{"compound": "non-crystalline In2O3", "system": "O atom (neighbours In at 2.09 Å (which has 6 O), In at 2.12 Å (6 O), In at 2.16 Å (6 O), In at 2.26 Å (6 O)), no defects, quench #6, broadening = 1 eV, energy calibrated to expt. ZnO peak", "method": "r2SCAN with half a core hole", "remark": "not checked against measurements; a learned potential made the glass", "O K-edge σ_abs at peak 1 of 2 [Mb]": 1.03, "O K-edge absorption cross section at the 2nd of 2 peaks [Mb]": 1.10}
{"compound": "interstitial Cl atom in the vicinity of the a-HfO2/a-InGaZn4O7 interface", "system": "3.2 Å into the amorphous InGaZn4O7 from interface 2, bonded to 3 Hf + 1 In + 1 Zn at charge +3, bonded to 2 Zn at charge -1", "method": "HSE", "remark": "one site in one model; a metastable level; the glass itself may hold the carrier; not converged with the cell's size; this method missed its lab check; includes rebonding", "mass-weighted distortion ΔQ (+1/0) [amu^½ Å]": 6.3}
{"compound": "Ta2N", "space_group": "P-31m", "system": "interstitial Ga", "method": "r²SCAN", "remark": "not checked against measurements; it pushes an atom of N off its site", "heat of solution of Ga from bulk gallium [eV]": 5.45}
{"compound": "cyclo[CH2CH2CH2CH2CH2CH2] adsorbed on Si-terminated C49-TiSi2(021) (axes a < c < b)", "method": "detailed balance with unit sticking on r2SCAN+rVV10//rev-vdW-DF2", "remark": "the same calculation in rev-vdW-DF2 missed its lab check on binding energies", "log10 k_des(200 °C) in s⁻¹": 11.5, "log10 k_des(300 °C) in s⁻¹": 12.1, "log10 k_des(400 °C) in s⁻¹": 12.4}